Calculated properties

crystal; space group; theory; result
Cm2O2(CO3); #63; r2SCAN shifted to the HSE06 gap; "refractive index at 589 nm (along a) 1.91; refractive index at 589 nm (along b) 1.99; refractive index at 589 nm (along c) 1.98"
HgK2SiS4; #5; r2SCAN+rVV10 shifted to the HSE06 gap; "refractive index at 589 nm (along b) 2.09; refractive index at 589 nm (at 18° from a) 2.16; refractive index at 589 nm (at 23° from c) 2.36"
YMnInS3; Pnma; r2SCAN+rVV10 shifted to the HSE06 gap; "refractive index at 589 nm (along a) 2.90; refractive index at 589 nm (along b) 2.90; refractive index at 589 nm (along c) 2.88"
KTeO2Br; #11; r2SCAN shifted to the HSE06 gap; "refractive index at 589 nm (at 42° from c) 1.89; refractive index at 589 nm (along b) 2.00; refractive index at 589 nm (at 33° from a) 2.12"
Bi3SbS6; #11; r2SCAN shifted to the HSE06 gap with spin–orbit coupling; "refractive index at 589 nm (along c) 4.07; refractive index at 589 nm (perpendicular to the bc plane) 4.46; refractive index at 589 nm (along b) 4.66"
C14H12F12I2N2; #2; r2SCAN+rVV10 shifted to the HSE06 gap; "refractive index at 589 nm (at 46° from a) 1.56; refractive index at 589 nm (at 34° from b) 1.58; refractive index at 589 nm (at 36° from c) 1.79"
SrMo3(BO3)4; P1; r2SCAN+U shifted to the HSE06 gap; "refractive index at 589 nm (at 46° from c) 1.87; refractive index at 589 nm (at 43° from a) 2.00; refractive index at 589 nm (at 30° from b) 2.04"
MgNi2P2O8; #15; r2SCAN+U shifted to the HSE06 gap; "refractive index at 589 nm (nearly perpendicular to the bc plane) 1.72; refractive index at 589 nm (at 3° from b) 1.73; refractive index at 589 nm (at 6° from c) 1.73"
Li3Fe2P2O8F2; #2; r2SCAN+U shifted to the HSE06 gap; "refractive index at 589 nm (at 24° from c) 1.72; refractive index at 589 nm (at 14° from a) 1.88; refractive index at 589 nm (at 44° from b) 1.99"
ZnVO5As; #62; r2SCAN shifted to the HSE06 gap; "refractive index at 589 nm (along a) 1.80; refractive index at 589 nm (along b) 1.89; refractive index at 589 nm (along c) 1.86"
strontium chromium protactinium oxide SrCr2PaO8; #119; r2SCAN+U shifted to the HSE06 gap; "refractive index at 589 nm (across c) 2.19; refractive index at 589 nm (along c) 2.35"
CaAgAlF6; P-31c; r2SCAN shifted to the HSE06 gap; "refractive index at 589 nm (across c) 1.48; refractive index at 589 nm (along c) 1.47"
rubidium thallium palladium oxide Rb2Tl2PdO6; #12; r2SCAN shifted to the HSE06 gap; "refractive index at 589 nm (perpendicular to the ab plane) 2.11; refractive index at 589 nm (along b) 2.45; refractive index at 589 nm (along a) 2.46"
strontium silver antimonide SrAgSb; #194; r2SCAN+rVV10 shifted to the HSE06 gap; "refractive index at 589 nm (across c) 4.55; refractive index at 589 nm (along c) 4.31"
AuCs2IF8; #71; r2SCAN shifted to the HSE06 gap; "refractive index at 589 nm (along a) 1.50; refractive index at 589 nm (along b) 1.73; refractive index at 589 nm (along c) 1.74"
C12H12N2O2; #15; r2SCAN+rVV10 shifted to the HSE06 gap; "refractive index at 589 nm (at 28° from a) 1.72; refractive index at 589 nm (along b) 2.05; refractive index at 589 nm (at 44° from c) 2.12"
scheelite-type UGeO4; -; r2SCAN+U shifted to the HSE06 gap; "refractive index at 589 nm (across c) 2.06; refractive index at 589 nm (along c) 2.11"
FrAtCl2; #166; r2SCAN shifted to the HSE06 gap with spin–orbit coupling; "refractive index at 589 nm (across c) 1.75; refractive index at 589 nm (along c) 2.32"
PtK2TeS; #44; r2SCAN+rVV10 shifted to the HSE06 gap; "refractive index at 589 nm (along a) 3.14; refractive index at 589 nm (along b) 2.12; refractive index at 589 nm (along c) 2.68"
trirutile lithium hexafluorogermanate; -; r2SCAN shifted to the HSE06 gap; "refractive index at 589 nm (across c) 1.42; refractive index at 589 nm (along c) 1.43"
SrV2O10As2; #19; r2SCAN+U shifted to the HSE06 gap; "refractive index at 589 nm (along a) 2.09; refractive index at 589 nm (along b) 1.95; refractive index at 589 nm (along c) 1.96"
C11H9N5O; #4; r2SCAN+rVV10 shifted to the HSE06 gap; "refractive index at 589 nm (at 25° from a) 1.73; refractive index at 589 nm (along b) 1.89; refractive index at 589 nm (at 37° from c) 1.96"
magnesium palladium fluoride MgPdF4; #65; r2SCAN shifted to the HSE06 gap; "refractive index at 589 nm (along a) 1.61; refractive index at 589 nm (along b) 1.56; refractive index at 589 nm (along c) 1.59"
manganese dihydrogen diphosphate; #15; r2SCAN+U shifted to the HSE06 gap; "refractive index at 589 nm (at 48° from c) 1.59; refractive index at 589 nm (at 37° from a) 1.60; refractive index at 589 nm (along b) 1.66"
beryllium nickel palladium oxide BeNiPdO4; #74; r2SCAN+U shifted to the HSE06 gap; "refractive index at 589 nm (along a) 2.81; refractive index at 589 nm (along b) 2.75; refractive index at 589 nm (along c) 2.88"
sodium rhodium hydride Na2RhH5; #62; r2SCAN shifted to the HSE06 gap; "refractive index at 589 nm (along a) 2.11; refractive index at 589 nm (along b) 2.12; refractive index at 589 nm (along c) 2.05"
InY9Si3S21; #146; r2SCAN shifted to the HSE06 gap; "refractive index at 589 nm (across c) 2.65; refractive index at 589 nm (along c) 2.66"
Ca4Ru2O9; P21/c; r2SCAN shifted to the HSE06 gap; "refractive index at 589 nm (at 16° from c) 2.55; refractive index at 589 nm (at 17° from a) 2.57; refractive index at 589 nm (along b) 2.60"
C12H16N2O2S; #2; r2SCAN+rVV10 shifted to the HSE06 gap; "refractive index at 589 nm (at 27° from b) 1.67; refractive index at 589 nm (at 44° from a) 1.76; refractive index at 589 nm (at 31° from c) 1.80"
Cd2KIO6; #146; r2SCAN shifted to the HSE06 gap; "refractive index at 589 nm (across c) 1.92; refractive index at 589 nm (along c) 1.90"
Rb2NiFeS4; Fddd; r2SCAN+rVV10 shifted to the HSE06 gap; "refractive index at 589 nm (along a) 2.43; refractive index at 589 nm (along b) 2.26; refractive index at 589 nm (along c) 2.52"
nickel indium protactinium sulfide NiInPaS3; #63; r2SCAN shifted to the HSE06 gap; "refractive index at 589 nm (along a) 3.66; refractive index at 589 nm (along b) 3.27; refractive index at 589 nm (along c) 4.48"